First-principles data

| compound | system | functional | remark | result |
|---|---|---|---|---|
| Si | Al–As defect pair (Al_Si–As_Si), charge 0, atom: As with 3 Si at 2.40 Å and 1 Al at 2.48 Å, part of the defect | r²SCAN ΔSCF | such values missed their lab check; one k-point can split like atoms by about 0.3 eV | As 3d core-level binding energy shift relative to substitutional As on the Si site in charge state +1 -0.68 eV; initial-state term of ΔEB(As 3d) (reference: As on the Si site, defect charge +1) -0.74 eV; final-state contribution to the As 3d core-level shift relative to As on the Si site in charge state +1 0.06 eV |
| AsGa | Ga-site Hf (Hf_Ga), charge +1, atom: As with 4 Ga at 2.45 to 2.46 Å, 4.7 Å from the defect | HSE06 ΔSCF on r²SCAN geometries | such values missed their lab check; one k-point can split like atoms by about 0.3 eV | As 3d core-electron binding energy shift (ΔCEBE) relative to the pristine lattice 0.22 eV |
| Al2O3 film on the In0.5Ga0.5As(110) substrate | As atom (bonded to 2 Ga at 2.49 Å and 2 In at 2.62 Å; 9.1 Å into the In0.5Ga0.5As from the interface) in a stack | PBEsol ΔSCF on HSE06 geometries | atoms' shifts narrowly missed their lab check; one small model of the interface; the alloy is an ordered stand-in | As 3d core-level shift with respect to the mean binding energy in the In0.5Ga0.5As interior 0.01 eV; initial-state contribution to the As 3d core-level shift relative to the mean line inside the In0.5Ga0.5As 0.01 eV; ΔBE(As 3d) from final-state screening (vs. In0.5Ga0.5As interior average) 0.00 eV |
| AlN | Al-site As (As_Al), charge -2, atom: As with 3 N at 2.02 to 2.50 Å, part of the defect | HSE06 ΔSCF on r²SCAN geometries | such values missed their lab check | As 3d core-level binding energy shift relative to substitutional As on the Al site in charge state +2 -5.68 eV |